compound & symmetry & case & functional & cleavage energy [J/m^2] \\
\hline
rhombohedral BiSbTe3 & R-3m, rhombohedral & two-dimensional (2D) nanosheet, 2 layers & DFT-LDA & 0.42 \\
orthorhombic MoReS4 & Pmma, orthorhombic & two-dimensional (2D) nanosheet, 2 layers & rev-vdW-DF2 & 0.54 \\
monoclinic Sb4SSe3Te2 & Cm, monoclinic & two-dimensional (2D) nanosheet, 2 layers & r2SCAN+rVV10 & 0.36 \\
WMoTe4 & Cm & sheet, 1 layer & PBE+D3(BJ) & 0.59 \\
2H-WS2 & P63/mmc, hexagonal & two-dimensional (2D) nanosheet, 1 layer & vdW-DF2 & 0.33 \\
W3MoS7Te & Cm & sheet, 1 layer & PET-OMAD-S+D3(BJ) (machine-learned potential) & 0.87 \\
Bi2Te3 & R-3m & sheet, 1 layer & MACE-MPA-0+D3(BJ) (machine-learned potential) & 0.49 \\
rhombohedral FeCl2 & R-3m, rhombohedral & two-dimensional (2D) nanosheet, 4 layers & rev-vdW-DF2 & 0.24 \\
beta-Bi2Pd & - & two-dimensional (2D) nanosheet, 1 layer & PBE+D3(BJ) & 1.05 \\
3R graphite (C) & - & two-dimensional (2D) nanosheet, 1 layer & rev-vdW-DF2 & 0.38 \\
W2MoS3Se3 & Cm & sheet, 1 layer & PBE+D3(BJ) & 0.54 \\
rhombohedral BiSbSeTe2 & R3m, rhombohedral & two-dimensional (2D) nanosheet, 3 layers & MACE-MPA-0+D3(BJ) (machine-learned potential) & 0.46 \\
hexagonal MoSSe & P63mc, hexagonal & two-dimensional (2D) nanosheet, 4 layers & PET-MAD-S 1.6+D3(BJ) (machine-learned potential) & 0.48 \\
orthorhombic WMoO6 & Pmc21, orthorhombic & two-dimensional (2D) nanosheet, 3 layers & r2SCAN+rVV10 & 0.47 \\
PtS2 & P-3m1 & sheet, 3 layers & optB88-vdW & 0.47 \\
InGaSe2 & Pmn21 & sheet, 1 layer & MACE-MPA-0+D3(BJ) (machine-learned potential) & 0.29 \\